compound & space group & system & functional & density of states N(E) averaged over approximately E$_F$ ± 0.4 eV [states/eV per atom] \\
\hline
ScZnGaAl & Pmmm & neutral Sc vacancy, 32-atom cell & r2SCAN & 0.354 \\
PtAu & P4/nmm & - & LDA & 0.883 \\
Ca4Cu & P-1 & neutral Ca vacancy (7-fold site), 30-atom cell & HSE06 & 0.721 \\
CaIrP & P213 & Au substituting for Ir, 1 in 8 & r2SCAN+rVV10 & 0.285 \\